Computed values

compound	space group	system	functional	remark	formation energy [eV]
Mg14 Ni1 Sn1	Amm2	neutral V_{Mg} defect (site 4 of 7), 32-atom cell, from the pure elements	HSE06	doubtful: it includes the strain energy of another functional's geometry	0.71
Au2 Mg1 Sc3	P4/mmm	neutral V_{Sc} defect (13-fold site), 54-atom cell, from the pure elements	LDA	doubtful: it includes the strain energy of another functional's geometry	1.45
Mo1 Ni7	Fm3̄m	neutral Ni_{Mo} defect, 32-atom cell, Ni-rich	r2SCAN	-	-0.14
Fe1 Nb2	I4/mmm	neutral V_{Fe} defect, 27-atom cell, Nb-rich	PBEsol	-	1.72
Al1 Co4 Cu7	Cm	neutral V_{Co} defect (next to 1 Al, 2 Co and 9 Cu), 36-atom cell, from the pure elements	optPBE-vdW	doubtful: it includes the strain energy of another functional's geometry	0.54
Hg3 Se2 Te4 Zn3	Pmm2	neutral V_{Se} defect (next to 4 Zn), 24-atom cell, from the pure elements	r2SCAN	-	3.48
Hf1 Mg3 Zr12	P4/mmm	neutral V_{Zr} defect (site 4 of 5), 32-atom cell, from the pure elements	PBEsol	-	2.46
Au3 Ca2 Y1	Cmmm	neutral V_{Ca} defect, 24-atom cell, from the pure elements	r²SCAN+SOC	doubtful: it includes the strain energy of another functional's geometry	1.62